Simulation summary

Cu2In2O5 in P2/c
functional: HSE06
theoretical lowest direct bandgap: 2.52 eV

MgGe(BO₃)₂ in R3̄
functional: HSE06
theoretical lowest direct bandgap: 6.75 eV
theoretical band gap including spin-orbit coupling: 6.59 eV

RbTl₂Al₃F₁₂ in R3̄m
functional: HSE06
theoretical lowest direct bandgap: 6.86 eV
theoretical band gap including spin-orbit coupling: 6.53 eV
theoretical smallest same-k valence-to-conduction gap with SOC: 6.58 eV

LiAg₅Br₆ in P3m1
functional: r2SCAN+rVV10
theoretical lowest direct bandgap: 1.35 eV

TiAt₂ in P3̄m1
functional: HSE06
theoretical lowest direct bandgap: 2.52 eV
theoretical band gap including spin-orbit coupling: 2.22 eV

Ra₂Mn(OH)₆ in P2₁/c
functional: HSE06
theoretical lowest direct bandgap: 3.62 eV
theoretical band gap including spin-orbit coupling: 3.62 eV

LiLaCl₄ in I4₁/a
functional: HSE06
theoretical lowest direct bandgap: 6.32 eV
theoretical band gap including spin-orbit coupling: 6.11 eV

BaFeCr₂O₈ in C2/m
functional: r2SCAN+U
theoretical lowest direct bandgap: 0.73 eV